Calculated properties

DFT-PBEsol predicts that the Mo solute atom at the (111) surface of Rh in Fm-3m, no. 225 (unreconstructed, with the B step (close-packed, with a triangular microfacet), on the vicinal (332) surface with terraces 12.3 Å wide, one Mo per 8.0 Å of step, with Mo in place of a top-layer Rh atom in the terrace's middle) (remark: converged only to about 0.04 eV) has a change in work function (Φ − Φ_clean) of 0.08 eV. DFT-PBEsol gives the Pt solute atom at the (110) surface of Mo in Im-3m, no. 229 (unreconstructed, with the step along [1-11], on the vicinal (5 4 -1) surface with terraces 11.5 Å wide, one Pt per 8.1 Å of step, with Pt in place of a step-edge Mo atom) (remark: converged only to about 0.04 eV) a change in work function (Φ − Φ_clean) of 0.05 eV.